Computed values

According to r2SCAN, a neutral vacancy on the Te sublattice (VTe) (next to 2 Ti and 1 Zr) in a sheet of ZrTiSe2Te2 (36-atom host supercell, chemical potentials taken from the elemental phases) (remark: doubtful: it includes the strain energy of another functional's geometry) has a formation energy of 1.6 eV.